Calculated properties

Formula	Space group	Functional	Mean onsite force constant of the lanthanum atoms [N/m]	Mean onsite force constant of the tantalum atoms [N/m]	Mean onsite force constant of the nitrogen atoms [N/m]
LaTaN3	Cm, #8	r2SCAN meta-GGA	185	418	237